compound, space group, method, remark, energy of mixing from ScGa3O6 and ScAl3O6 in the Cm structure [meV/atom]
ScAlGa2O6, Cm, MS2, doubtful: it includes the strain energy of another functional's geometry, -10.42